Calculated properties

With rev-vdW-DF2, we obtain for the band of the antisymmetric C-H stretch of CH3 bonded to Ge (2 modes per cell) at the reacting site after the step GeH3CH3(g) → GeH2CH3* + H* (at the two atoms of one dimer (bare Si and bare Si)) on silicon (001) (clean, 2x1 reconstruction) (A_cell = 2.4 nm²) (remark: the product may have lower forms) a mean length of the bonds involved in the stretch of 1.101 Å. With rev-vdW-DF2, we obtain for the band of the antisymmetric C-H stretch of CH3 bonded to N (the higher in wavenumber of 2 such; 3 modes per cell) at the reacting site after the step S-H* + Hf(NMe2)4 → S-Hf(NMe2)3* + HNMe2 on dimerized Ge(100)-(2×1) slab with one Ge–SH and one Ge–H bond per dimer (all Ge–SH on the same side of the row) (A_cell = 1.3 nm²) (remark: the product may have lower forms) a mean length of the bonds involved in the stretch of 1.101 Å. With rev-vdW-DF2, we obtain for the band of the symmetric C-H stretch of CH3 bonded to C (one mode per cell) at the reacting site after the step O-MoCl4* + BEt3 → O-MoEtCl3* + BEt2Cl (earlier: MoCl5 binds at O-H and loses Cl as HCl) on alpha-cristobalite SiO2 (101) surface carrying 4.9 × 10¹⁴ single silanols/cm² (A_cell = 1.6 nm²) (remark: the product may have lower forms) a mean length of the bonds involved in the stretch of 1.105 Å. With rev-vdW-DF2, we obtain for the band of the symmetric N-H stretch of NH2 bonded to two Ir (2 modes per cell) at the reacting site after the step N2H4 → NH2* + NH2* (N2H4 dissociates at its N-N bond) on bare Ir(111) surface (A_cell = 1.0 nm²) (remark: the product may have lower forms) a mean length of the bonds involved in the stretch of 1.026 Å.